| crystal | case | theory | remark | maximum total electron ionization cross section σ_max [Å²] | position of the maximum in the electron ionisation cross-section [eV] |
|---|---|---|---|---|---|
| gaseous InCl3(OH2) | name: aquatrichloroindium | binary-encounter-Bethe (BEB) theory on Hartree-Fock orbitals with an ωB97M-V threshold | not checked against measurements | 15.0 | 75 |
| gaseous GaMe2(NSi2H6) | name: (disilylamido)dimethylgallium | binary-encounter-Bethe (BEB) theory on Hartree-Fock orbitals with an ωB97M-V threshold | not checked against measurements | 18.6 | 70 |
| gaseous GaH(NEtMe) | name: (ethylmethylamido)hydridogallium | binary-encounter-Bethe (BEB) theory on Hartree-Fock orbitals with an ωB97M-V threshold | not checked against measurements | 13.8 | 74 |
| gaseous SiCl2(NMe2) | name: dichloro(dimethylamido)silicon | binary-encounter-Bethe (BEB) theory on Hartree-Fock orbitals with an ωB97M-V threshold | not checked against measurements | 16.3 | 72 |
| gaseous InF(NH2)2 | name: diamidofluoroindium | binary-encounter-Bethe (BEB) theory on Hartree-Fock orbitals with an ωB97M-V threshold | not checked against measurements | 9.54 | 92 |
| gaseous Sb(SiMe3) | name: (trimethylsilyl)antimony | binary-encounter-Bethe (BEB) theory on Hartree-Fock orbitals with an ωB97M-V threshold | not checked against measurements | 17.6 | 60 |
| gaseous TiCp(NH2)2 | name: diamido(cyclopentadienyl)titanium | binary-encounter-Bethe (BEB) theory on Hartree-Fock orbitals with an ωB97M-V threshold | not checked against measurements; Hartree-Fock's electronic state may differ from DFT's | 21.2 | 71 |
| gaseous SiMe(OH) | name: hydroxo(methyl)silicon | binary-encounter-Bethe (BEB) theory on Hartree-Fock orbitals with an ωB97M-V threshold | not checked against measurements | 8.10 | 70 |
| gaseous GaMe(NCO) | name: (isocyanato)(methyl)gallium | binary-encounter-Bethe (BEB) theory on Hartree-Fock orbitals with an ωB97M-V threshold | not checked against measurements | 9.88 | 83 |
| gaseous V(O)Me2 | name: dimethyloxovanadium | binary-encounter-Bethe (BEB) theory on Hartree-Fock orbitals with an ωB97M-V threshold | not checked against measurements; Hartree-Fock's electronic state may differ from DFT's | 10.8 | 80 |
| gaseous ZnCl2(thf) | name: dichloro(tetrahydrofuran)zinc | binary-encounter-Bethe (BEB) theory on Hartree-Fock orbitals with an ωB97M-V threshold | not checked against measurements | 19.4 | 79 |
| gaseous HfH(vinyl)3 | name: hydridotrivinylhafnium | binary-encounter-Bethe (BEB) theory on Hartree-Fock orbitals with an ωB97M-V threshold | not checked against measurements; Hartree-Fock's electronic state may differ from DFT's | 19.3 | 70 |
| gaseous La(NH2) | name: amidolanthanum | binary-encounter-Bethe (BEB) theory on Hartree-Fock orbitals with an ωB97M-V threshold | not checked against measurements; its ionization threshold is unsure; Hartree-Fock's electronic state may differ from DFT's | 11.1 | 42 |
| gaseous BFI | name: fluoroiodoboron | binary-encounter-Bethe (BEB) theory on Hartree-Fock orbitals with an ωB97M-V threshold | not checked against measurements | 7.62 | 64 |
| gaseous Hf(CF3)(OMe)3 | name: trimethoxo(trifluoromethyl)hafnium | binary-encounter-Bethe (BEB) theory on Hartree-Fock orbitals with an ωB97M-V threshold | not checked against measurements; Hartree-Fock's electronic state may differ from DFT's | 20.0 | 96 |
| gaseous SiF2(NH3) | name: amminedifluorosilicon | binary-encounter-Bethe (BEB) theory on Hartree-Fock orbitals with an ωB97M-V threshold | not checked against measurements | 7.55 | 88 |